Computed values

| formula | symmetry | system | method | remark | result |
|---|---|---|---|---|---|
| Ca-La-Pt-Ga compound CaLaPtGa | Amm2, no. 38 | - | DFT-r2SCAN | - | zz component of the Pt electric-field-gradient tensor in its principal axis system 33.3 ×10²¹ V/m²; EFG asymmetry parameter η at the Pt site 0.47 |
| sodium mercury telluride (Na$_{2}$HgTe$_{2}$) | Ibam, no. 72 | - | r2SCAN+rVV10 | - | magnitude of the Hg quadrupole coupling constant 49.5 MHz; highest Hg NQR frequency 27.9 MHz |
| ordered Hf$_{0.5}$Ti$_{0.5}$O$_{2}$ | P2/c, no. 13 | Nb-for-Hf substitution ($\mathrm{Nb_{Hf}}$) | r2SCAN with HSE06 band edges | further charges may be stable | (+/0) donor level above the valence band 3.53 eV; (+/0) donor level below the conduction band 1.30 eV |
| SrMo3(BO3)4 | P1 | - | r2SCAN+U | - | r.m.s. amplitude of vibration of boron parallel to the a axis at 298 K 0.071 angstrom; u$_{rms}$(B) along b at 298 K 0.072 angstrom; 298 K rms displacement ⟨u_c²⟩^(1/2) of boron atoms 0.071 angstrom; r.m.s. amplitude of vibration of oxygen parallel to the a axis at 298 K 0.086 angstrom; u$_{rms}$(O) along b at 298 K 0.086 angstrom; 298 K rms displacement ⟨u_c²⟩^(1/2) of oxygen atoms 0.088 angstrom |
| amorphous Co$_{81}$P$_{19}$ | - | - | DFT-r2SCAN | a learned potential made the glass | Young's modulus (Y) 144.012 GPa |
| SrCaFeNbO6 | F-43m | - | r2SCAN+SOC | - | orbital moment μ$_{L}$ of Fe with magnetisation parallel to [1 $\bar{1}$ 1] 0.014 μ_B; orbital moment μ$_{L}$ of Fe with magnetisation parallel to [110] 0.014 μ_B |
| La-Pd-Ga compound La$_{4}$PdGa$_{3}$ | Pmm2, no. 25 | - | DFT-r2SCAN | - | total magnetic moment per atom 0.00 Bohr magnetons per atom |
| rubidium uranium sulfide (Rb$_{4}$U$_{3}$S$_{10}$) | Cmmm, no. 65 | - | r2SCAN+rVV10 | - | volume per atom 29.2 A^3/atom |
| RbAu(N3)4 | C2/c | - | DFT-r2SCAN | - | zz component of the Au electric-field-gradient tensor in its principal axis system 18.6 ×10²¹ V/m²; EFG asymmetry parameter η at the Au site 0.06 |
| Ce$_{2}$OSc$_{2}$Si$_{2}$ | I4/mmm, no. 139 | - | DFT-r2SCAN | - | spin polarization ratio at the Fermi level 60 % |
| manganese vanadium chloride (Mn$_{2}$VCl$_{6}$) | C2/m, no. 12 | - | r2SCAN+U+rVV10 | - | Néel temperature 12 K |
| BrNTh | P4/nmm, no. 129 | Nb-for-Th substitution ($\mathrm{Nb_{Th}}$), defect formation energy minimized over growth conditions | r2SCAN+rVV10 with HSE06 band edges | - | defect formation energy at the valence band maximum (q = +1) -0.60 eV; defect formation energy at the valence band maximum (q = 0) 1.29 eV |
| Ti-Nb-Mn compound Ti$_{3}$NbMn$_{2}$ | P4/mmm, no. 123 | - | r2SCAN+SOC | - | manganese orbital moment m$_{orb}$ for S ∥ c 0.011 μ_B; Mn orbital moment for magnetization along the a axis 0.013 μ_B |
| Ti-W-Cr compound TiWCr | I4mm, no. 107 | - | DFT-r2SCAN | - | Curie temp. 45 K; mean-field transition temperature T$_{MF}$ 55 K; Curie–Weiss temperature 55 K; bandwidth of the spin-wave dispersion 239 meV |
| C16H10AuN6NaS6 | P2_1/c, No. 14 | - | r2SCAN+rVV10 | - | magnitude of the Au quadrupole coupling constant 272 MHz; highest Au NQR frequency 145 MHz |
| Ba$_{2}$O$_{18}$Te$_{3}$V$_{4}$ | C2/c, no. 15 | r2SCAN-optimized structure | G0W0@HSE06 | - | calculated energy band gap 5.04 eV |
| BaAu2(SO4)4 | C2/m | at 600 K | DFT-r2SCAN | - | lattice thermal conductivity along the b axis 2.0 W/m-K |
| Mn-Fe-Sn compound MnFeSn$_{4}$ | I4/mcm, no. 140 | - | r2SCAN+SOC | - | orbital moment μ$_{L}$ of Mn with magnetisation parallel to [110] 0.032 μ_B; orbital moment μ$_{L}$ of Fe with magnetisation parallel to [110] 0.076 μ_B; orbital moment μ$_{L}$ of Mn with magnetisation parallel to [1 $\bar{1}$ 0] 0.032 μ_B; orbital moment μ$_{L}$ of Fe with magnetisation parallel to [1 $\bar{1}$ 0] 0.074 μ_B |
| LaPO4 | P6222 | - | DFT-r2SCAN | - | square root of the per-axis mean-square displacement (MSD) of La at 298 K 0.077 angstrom; square root of the per-axis mean-square displacement (MSD) of P at 298 K 0.079 angstrom; square root of the per-axis mean-square displacement (MSD) of O at 298 K 0.104 angstrom |
| Mn-Pd-Pt compound Mn$_{2}$Pd$_{5}$Pt | Pbam, no. 55 | - | r2SCAN+SOC | - | magnetocrystalline anisotropy constant 0.44 MJ/m³; E$_{MAE}$ 0.16 meV per magnetic atom; anisotropy field 1.1 T; hardness parameter κ 0.77; theoretical (BH)_max 184 kJ/m³ |
| Ba-Ag-Au-Zn compound BaAgAuZn$_{2}$ | Imm2, no. 44 | Mössbauer hyperfine parameters of 197Au | DFT-r2SCAN | - | Mössbauer quadrupole splitting of gold -1.71 mm/s; zz component of the Au electric-field-gradient tensor in its principal axis system -16.1 ×10²¹ V/m²; EFG asymmetry parameter η at the Au site 0.05 |
| BaGeO$_{6}$Te | P312, no. 149 | La-for-Ba substitution ($\mathrm{La_{Ba}}$), defect formation energy minimized over growth conditions | r2SCAN with HSE06 band edges | - | formation energy with the Fermi level at midgap -0.08 eV |
| titanium tin oxide (Ti$_{2}$SnO$_{6}$) | P$\bar{3}$1m, no. 162 | Nb-for-Ti substitution ($\mathrm{Nb_{Ti}}$), defect formation energy minimized over growth conditions | r2SCAN with HSE06 band edges | further charges may be stable | formation energy with the Fermi level at midgap -1.06 eV |
| silver magnesium aluminum fluoride (AgMgAlF$_{6}$) | P$\bar{3}$1c, no. 163 | hole carriers | HSE06+SOC | The holes are so heavy that they may hop rather than move in bands, which the calculation assumes | maximum power factor per unit relaxation time (PF/τ) at 300 K 22 ×10¹⁰ W/(m K² s) |